FeTaB₂ (space group Pnma, orthorhombic)
functional: r²SCAN
N(E_F) including spin-orbit coupling: 0.19 per eV per atom
E_coh with spin-orbit coupling: 6.72 eV atom⁻¹

Au₄Ge₂Bi₃ (space group P-1, triclinic)
functional: r²SCAN
N(E_F) including spin-orbit coupling: 0.42 per eV per atom

MnAuAl2 (space group P4/mmm)
functional: r²SCAN
N(E_F) including spin-orbit coupling: 0.35 per eV per atom

TlAu₃Cs₂ (space group Pmma, orthorhombic)
functional: r²SCAN
N(E_F) including spin-orbit coupling: 0.06 per eV per atom

Hf₂Sc₃MgN₆ (space group C2/m, monoclinic)
functional: r²SCAN
N(E_F) including spin-orbit coupling: 0.13 per eV per atom
E_coh with spin-orbit coupling: 6.54 eV atom⁻¹

Sb3Se4 (space group R-3m)
functional: r²SCAN+rVV10
N(E_F) including spin-orbit coupling: 0.44 per eV per atom

IrGdGe₂ (space group Immm, orthorhombic)
functional: r²SCAN
N(E_F) including spin-orbit coupling: 0.32 per eV per atom

Sr2MgIr4Sn3 (space group P-4m2)
functional: r²SCAN
N(E_F) including spin-orbit coupling: 0.40 per eV per atom

Yb₂PbS₄ (space group Pnma, orthorhombic)
functional: r²SCAN+rVV10
N(E_F) including spin-orbit coupling: 1.34 per eV per atom

BaPtAl6 (space group P4/mmm)
functional: r²SCAN
N(E_F) including spin-orbit coupling: 0.25 per eV per atom

Au₆Ca₂Sr (space group Immm, orthorhombic)
functional: r²SCAN
N(E_F) including spin-orbit coupling: 0.31 per eV per atom

SnScH (space group P-6m2, hexagonal)
functional: r²SCAN
N(E_F) including spin-orbit coupling: 0.22 per eV per atom

Pt₄Fe₃V (space group Pmma, orthorhombic)
functional: r²SCAN
N(E_F) including spin-orbit coupling: 0.60 per eV per atom
E_coh with spin-orbit coupling: 5.29 eV atom⁻¹

Pt₇MgSb₂P₂ (space group I4/mmm, tetragonal)
functional: r²SCAN
N(E_F) including spin-orbit coupling: 0.45 per eV per atom

SnRu₄Ta₃ (space group Pmmm, orthorhombic)
functional: r²SCAN
N(E_F) including spin-orbit coupling: 0.77 per eV per atom

BiTi₂Hf (space group P4/mmm, tetragonal)
functional: r²SCAN
N(E_F) including spin-orbit coupling: 0.83 per eV per atom

Na3Cr2VTe6 (space group C2/m)
functional: r²SCAN+rVV10
N(E_F) including spin-orbit coupling: 0.30 per eV per atom

Fe2Pt9Ag (space group P4/mmm)
functional: r²SCAN
N(E_F) including spin-orbit coupling: 0.73 per eV per atom

DyPaPo4 (space group Imm2)
functional: r²SCAN+rVV10
remark: 4f levels left out
N(E_F) including spin-orbit coupling: 0.29 per eV per atom

Ga₅PtTi₆ (space group Immm, orthorhombic)
functional: r²SCAN
N(E_F) including spin-orbit coupling: 0.60 per eV per atom

Ca2IrZn7 (space group P-4m2)
functional: r²SCAN
N(E_F) including spin-orbit coupling: 0.37 per eV per atom
E_coh with spin-orbit coupling: 2.36 eV atom⁻¹

WCrIr2 (space group Pmm2)
functional: r²SCAN
N(E_F) including spin-orbit coupling: 0.49 per eV per atom
E_coh with spin-orbit coupling: 6.25 eV atom⁻¹

AlCdAu₂Li₄ (space group P-4m2, tetragonal)
functional: r²SCAN
N(E_F) including spin-orbit coupling: 0.30 per eV per atom

Y5AuAl4 (space group P4/mmm)
functional: r²SCAN
N(E_F) including spin-orbit coupling: 0.47 per eV per atom

BiBaSb (space group P3m1, trigonal)
functional: r²SCAN+rVV10
N(E_F) including spin-orbit coupling: 0.18 per eV per atom

Pt₅Ca₆ (space group Immm, orthorhombic)
functional: r²SCAN
N(E_F) including spin-orbit coupling: 0.32 per eV per atom
E_coh with spin-orbit coupling: 4.32 eV atom⁻¹

Y3SnN (space group Cmcm)
functional: r²SCAN
N(E_F) including spin-orbit coupling: 0.55 per eV per atom

Sn₄Ga₂Mn₆La (space group P6/mmm, hexagonal)
functional: r²SCAN
N(E_F) including spin-orbit coupling: 0.43 per eV per atom

Ta3Te2Se4 (space group P-6m2)
functional: r²SCAN+rVV10
N(E_F) including spin-orbit coupling: 0.66 per eV per atom

Al₄Au₂Sc (space group Pnma, orthorhombic)
functional: r²SCAN
N(E_F) including spin-orbit coupling: 0.26 per eV per atom

AuBi₂O₅ (space group P4/ncc, tetragonal)
functional: r²SCAN
N(E_F) including spin-orbit coupling: 0.44 per eV per atom

SnPdSrSi₂ (space group I4mm, tetragonal)
functional: r²SCAN
N(E_F) including spin-orbit coupling: 0.34 per eV per atom